{"compound": "AgP2TaSe6", "space_group": "C2", "method": "PBE+D3(BJ)", "formation enthalpy [eV/atom]": -0.17}